Simulation summary

amorphous SiO$_{2}$ with 4.1×10¹⁴ OH/cm², trichloro(cyclopentadienyl)hafnium adsorbed on a full inhibitor layer of acetic acid (bound by AcOH + OH* → C2H3O2* + H2O; 3.4 per nm²), A = 1.45 nm² per cell by ωB97M-V//r2SCAN+rVV10 (remark: not checked against measurements; one patch of a glass that a learned potential made; the slab has a lower form) => molecular adsorption energy (negative if bound) -1.01 eV
β-Si$_{3}$N$_{4}$(0001) with 6.0 × 10¹⁴ cm⁻² OH and 6.0 × 10¹⁴ cm⁻² NH, aniline adsorbed, A = 1.50 nm² per cell by ωB97M-V//r2SCAN+rVV10 (remark: not checked against measurements; the slab has a lower form) => molecular adsorption energy (negative if bound) -0.80 eV
clean (110) facet of W, bis(ethylbenzene)molybdenum adsorbed on a full inhibitor layer of acetylacetone (enol) (bound by Hacac → C5H7O2* + ½ H2; 2.7 per nm²), A = 1.48 nm² per cell by r2SCAN+rVV10 (remark: not checked against measurements) => molecular adsorption energy (negative if bound) -0.76 eV
clean (0001) facet of Ru, Hf(NO3)4 adsorbed on a full inhibitor layer of acetic acid (bound by AcOH → C2H3O2* + ½ H2; 7.6 per nm²), A = 1.57 nm² per cell by rev-vdW-DF2//r2SCAN+rVV10 (remark: not checked against measurements; the adsorbed precursor is ionized, so this holds only at about one per cell) => molecular adsorption energy (negative if bound) -0.84 eV
amorphous Al$_{2}$O$_{3}$ with 7.2×10¹⁴ OH/cm², MoCl5 adsorbed on a full inhibitor layer of dichlorodimethylsilane (bound by SiMe2Cl2 + H* → SiC2H6Cl* + HCl; 3.6 per nm²), less one molecule per cell,, A = 1.11 nm² per cell by optB88-vdW//r2SCAN+rVV10 (remark: not checked against measurements; one patch of a glass that a learned potential made; the slab has a lower form) => molecular adsorption energy (negative if bound) -0.87 eV